Calculated properties

- amorphous oxide with a metal composition of In:Ga:Zn = 1:1:2, O atom (bonded to 2 In and 2 Zn; 3.15 Å from the defect) at an O vacancy holding one H (charge -1; as H on metal; the missing O was bonded to 1 In, 1 Ga and 1 Zn; nearest metals Ga at 1.7 Å, In at 2.2 Å, Zn at 2.4 Å, Zn at 3.1 Å and Zn at 3.2 Å): LAK on r²SCAN geometries (remark: such values missed their lab check; a learned potential made the glass; it may ionize in a larger cell; metals trap two of the electrons, and in HSE06 such forms are almost never as stable as charge +1) ¹⁷O quadrupole coupling C_Q (eQV_zz/h) 2.26 MHz
- amorphous In-Ga-Zn oxide (In:Ga:Zn = 3:2:1), O atom (bonded to 2 In and 2 Ga; 3.90 Å from the defect) at interstitial H (charge +1; as a hydroxyl; nearest metals Zn at 2.3 Å, Ga at 2.4 Å, In at 2.6 Å, Ga at 3.0 Å and In at 3.0 Å): LAK on r²SCAN geometries (remark: such values missed their lab check; a learned potential made the glass) ¹⁷O quadrupole coupling C_Q (eQV_zz/h) -1.90 MHz
- a-InZnO (In:Zn = 1:2), O atom (bonded to 2 In and 2 Zn; 2.74 Å from the defect) at an O vacancy holding two H (charge 0; as two H on metals; the missing O was bonded to 2 In and 1 Zn; nearest metals Zn at 1.8 Å, In at 1.9 Å, In at 2.4 Å, In at 3.1 Å and Zn at 3.6 Å): r2SCAN (remark: such values missed their lab check; a learned potential made the glass) ¹⁷O quadrupole coupling C_Q (eQV_zz/h) -2.87 MHz, EFG asymmetry parameter η 0.81
- amorphous oxide with a metal composition of In:Ga:Zn = 2:3:1, O atom (bonded to 3 In and 1 Zn at 1.98 to 2.33 Å), defect-free, melt-quenched sample 8: r²SCAN with semicore states (remark: such values missed their lab check; a learned potential made the glass) ¹⁷O quadrupole coupling C_Q (eQV_zz/h) 3.07 MHz
- a-InZnO (In:Zn = 1:5), O atom (bonded to 4 Zn at 1.88 to 2.02 Å) (the higher in coupling of 2 such), defect-free, melt-quenched sample 6: r²SCAN with semicore states (remark: such values missed their lab check; a learned potential made the glass) ¹⁷O quadrupole coupling C_Q (eQV_zz/h) 1.37 MHz
- a-InZnO (In:Zn = 5:1), O atom (bonded to 4 In at 2.14 to 2.19 Å), defect-free, melt-quenched sample 5: r²SCAN with semicore states (remark: such values missed their lab check; a learned potential made the glass) ¹⁷O quadrupole coupling C_Q (eQV_zz/h) 1.47 MHz
- a-GaZnO (Ga:Zn = 1:5), O atom (bonded to 3 Zn; 3.62 Å from the defect) at an O vacancy (charge 0; the missing O was bonded to 4 Zn; nearest metals Zn at 1.5 Å, Zn at 1.7 Å, Zn at 2.4 Å, Zn at 2.9 Å and Zn at 3.0 Å): LAK on r²SCAN geometries (remark: such values missed their lab check; a learned potential made the glass; includes a lasting rearrangement of the glass) ¹⁷O quadrupole coupling C_Q (eQV_zz/h) 3.69 MHz
- a-InGaO (In:Ga = 1:2), O atom (bonded to 4 In; 2.63 Å from the defect) at interstitial H (charge -1; as a hydroxyl; nearest metals Ga at 2.5 Å, Ga at 2.6 Å, In at 2.7 Å, In at 3.2 Å and Ga at 3.2 Å): r2SCAN (remark: such values missed their lab check; a learned potential made the glass; metals trap two of the electrons, and in HSE06 such forms are almost never as stable as charge +1) ¹⁷O quadrupole coupling C_Q (eQV_zz/h) -3.15 MHz, EFG asymmetry parameter η 0.55
- a-GaZnO (Ga:Zn = 5:1), O atom (bonded to 3 Ga; 2.96 Å from the defect) at an O vacancy (charge +2; the missing O was bonded to 3 Ga and 1 Zn; nearest metals Ga at 1.9 Å, Ga at 2.3 Å, Zn at 2.5 Å, Ga at 2.8 Å and Ga at 3.0 Å): LAK on r²SCAN geometries (remark: such values missed their lab check; a learned potential made the glass; includes a lasting rearrangement of the glass) ¹⁷O quadrupole coupling C_Q (eQV_zz/h) 5.49 MHz
- a-InZnO (In:Zn = 2:1), O atom (bonded to 4 In; 2.75 Å from the defect) at an O vacancy holding one H (charge +1; as H on metal; the missing O was bonded to 4 In; nearest metals In at 1.9 Å, In at 2.1 Å, In at 2.4 Å, In at 2.6 Å and In at 3.3 Å): HSE06 on r²SCAN geometries (remark: such values missed their lab check; a learned potential made the glass) ¹⁷O quadrupole coupling C_Q (eQV_zz/h) -2.28 MHz
- amorphous Ga-Zn oxide (Ga:Zn = 1:1), O atom (bonded to 3 Ga and 1 Zn; to 2 Ga and 1 Zn without the defect; 2.33 Å from the defect) at an O vacancy holding two H (charge +2; as one H on metal and a hydroxyl; the missing O was bonded to 2 Ga and 1 Zn; nearest metals Ga at 1.7 Å, Ga at 1.9 Å, Zn at 2.3 Å, Zn at 2.7 Å and Ga at 3.4 Å): HSE06 on r²SCAN geometries (remark: such values missed their lab check; a learned potential made the glass) ¹⁷O quadrupole coupling C_Q (eQV_zz/h) -3.95 MHz
- amorphous In-Ga oxide (In:Ga = 2:1), O atom (bonded to 4 In; 3.42 Å from the defect) at interstitial H (charge -1; as a hydroxyl; nearest metals In at 2.5 Å, In at 2.7 Å, In at 2.7 Å, In at 2.7 Å and In at 2.8 Å): r2SCAN (remark: such values missed their lab check; a learned potential made the glass; metals trap two of the electrons, and in HSE06 such forms are almost never as stable as charge +1; includes a lasting rearrangement of the glass) ¹⁷O quadrupole coupling C_Q (eQV_zz/h) 2.37 MHz, EFG asymmetry parameter η 0.49
- a-InGaO (In:Ga = 1:1), O atom (bonded to 2 In and 1 Ga at 1.91 to 2.13 Å), defect-free, melt-quenched sample 5: LAK on r²SCAN geometries (remark: such values missed their lab check; a learned potential made the glass) ¹⁷O quadrupole coupling C_Q (eQV_zz/h) 5.63 MHz
- a-InGaZnO4 obtained at a quenching rate of 270 K ps⁻¹, O atom (bonded to 3 In and 1 Zn; to 4 In and 1 Zn without the defect; 3.64 Å from the defect) at interstitial H (charge -1; as a hydroxyl; nearest metals Zn at 2.3 Å, Zn at 2.4 Å, In at 3.0 Å, Ga at 3.0 Å and In at 3.0 Å): r2SCAN (remark: such values missed their lab check; a learned potential made the glass; metals trap two of the electrons, and in HSE06 such forms are almost never as stable as charge +1) ¹⁷O quadrupole coupling C_Q (eQV_zz/h) 4.19 MHz, EFG asymmetry parameter η 0.57
- a-InGaO (In:Ga = 1:5), O atom (bonded to 1 In and 2 Ga; 3.75 Å from the defect) at an O vacancy with one H 3.0 Å away (charge -1; as H on metal; the missing O was bonded to 3 Ga; the metals nearest to the vacant site are Ga at 1.4 Å, Ga at 1.7 Å, Ga at 2.2 Å, Ga at 3.5 Å and Ga at 3.5 Å): LAK on r²SCAN geometries (remark: such values missed their lab check; a learned potential made the glass; metals trap two of the electrons, and in HSE06 such forms are almost never as stable as charge +1; includes a lasting rearrangement of the glass) ¹⁷O quadrupole coupling C_Q (eQV_zz/h) 4.85 MHz
- amorphous oxide with a metal composition of In:Ga:Zn = 3:1:1, O atom (bonded to 2 In and 1 Zn; 2.44 Å from the defect) at interstitial H (charge -1; as a hydroxyl; nearest metals In at 2.4 Å, In at 2.7 Å, In at 2.7 Å, In at 3.0 Å and Ga at 3.2 Å): LAK on r²SCAN geometries (remark: such values missed their lab check; a learned potential made the glass; the structure isn't a minimum in HSE06; it may ionize in a larger cell; metals trap two of the electrons, and in HSE06 such forms are almost never as stable as charge +1; the sign means little, as η is near 1) ¹⁷O quadrupole coupling C_Q (eQV_zz/h) -4.70 MHz
- non-crystalline In2O3, O atom (bonded to 4 In at 2.09 to 2.27 Å), defect-free, melt-quenched sample 5: r²SCAN with semicore states (remark: such values missed their lab check; a learned potential made the glass) ¹⁷O quadrupole coupling C_Q (eQV_zz/h) 2.98 MHz
- amorphous oxide with a metal composition of In:Ga:Zn = 1:4:1, O atom (bonded to 3 Ga at 1.83 to 2.10 Å), defect-free, melt-quenched sample 4: r²SCAN with semicore states (remark: such values missed their lab check; a learned potential made the glass) ¹⁷O quadrupole coupling C_Q (eQV_zz/h) 5.52 MHz
- amorphous In-Ga-Zn oxide (In:Ga:Zn = 1:1:4), O atom (bonded to 1 Ga and 3 Zn; 2.78 Å from the defect) at an O vacancy holding one H (charge -1; as H on metal; the missing O was bonded to 2 Ga and 2 Zn; nearest metals Zn at 1.3 Å, Ga at 1.9 Å, Ga at 2.4 Å, Zn at 2.5 Å and Zn at 2.9 Å): HSE06 on r²SCAN geometries (remark: such values missed their lab check; a learned potential made the glass; metals trap two of the electrons, and in HSE06 such forms are almost never as stable as charge +1) ¹⁷O quadrupole coupling C_Q (eQV_zz/h) 2.06 MHz
- a-InZnO (In:Zn = 1:3), O atom (bonded to 4 In; 3.05 Å from the defect) at an O vacancy (charge 0; the missing O was bonded to 2 In and 2 Zn; nearest metals Zn at 1.8 Å, In at 2.2 Å, In at 2.2 Å, Zn at 2.4 Å and Zn at 3.1 Å): LAK on r²SCAN geometries (remark: such values missed their lab check; a learned potential made the glass; it may ionize in a larger cell) ¹⁷O quadrupole coupling C_Q (eQV_zz/h) 1.95 MHz
- amorphous oxide with a metal composition of In:Ga:Zn = 2:1:1, O atom (bonded to 3 In and 1 Zn; 3.27 Å from the defect) at an O vacancy with one H 2.9 Å away (charge -1; as H on metal; the missing O was bonded to 2 In, 1 Ga and 1 Zn; the metals nearest to the vacant site are Ga at 1.6 Å, In at 1.9 Å, Zn at 2.3 Å, In at 2.3 Å and Zn at 3.0 Å): HSE06 on r²SCAN geometries (remark: such values missed their lab check; a learned potential made the glass; it may ionize in a larger cell; metals trap two of the electrons, and in HSE06 such forms are almost never as stable as charge +1) ¹⁷O quadrupole coupling C_Q (eQV_zz/h) 1.22 MHz
- amorphous oxide with a metal composition of In:Ga:Zn = 1:2:1, O atom (of a hydroxyl; neighbours Zn at 1.98 Å (which has 4 O), Zn at 2.07 Å (4 O); H at 0.974 Å; 0.97 Å from the defect) at interstitial H (charge -1; as a hydroxyl; nearest metals Zn at 2.5 Å, Zn at 2.5 Å, Ga at 2.6 Å, Ga at 2.6 Å and Ga at 2.9 Å): r2SCAN (remark: such values missed their lab check; a learned potential made the glass; metals trap two of the electrons, and in HSE06 such forms are almost never as stable as charge +1; includes a lasting rearrangement of the glass) ¹⁷O quadrupole coupling C_Q (eQV_zz/h) -4.10 MHz, EFG asymmetry parameter η 0.58
- amorphous oxide with a metal composition of In:Ga:Zn = 1:3:6, O atom (bonded to 1 Ga and 2 Zn; 3.35 Å from the defect) at an O vacancy holding one H (charge +1; as H on metal; the missing O was bonded to 4 Zn; nearest metals Zn at 2.0 Å, Zn at 2.0 Å, Zn at 2.9 Å, Zn at 2.9 Å and Zn at 3.3 Å): LAK on r²SCAN geometries (remark: such values missed their lab check; a learned potential made the glass; the sign means little, as η is near 1) ¹⁷O quadrupole coupling C_Q (eQV_zz/h) -2.36 MHz
- amorphous Ga-Zn oxide (Ga:Zn = 1:2), O atom (bonded to 2 Ga and 1 Zn; 2.74 Å from the defect) at an O vacancy (charge +2; the missing O was bonded to 1 Ga and 2 Zn; nearest metals Zn at 1.7 Å, Ga at 2.6 Å, Zn at 3.1 Å, Zn at 3.2 Å and Ga at 3.3 Å): LAK on r²SCAN geometries (remark: such values missed their lab check; a learned potential made the glass) ¹⁷O quadrupole coupling C_Q (eQV_zz/h) 2.87 MHz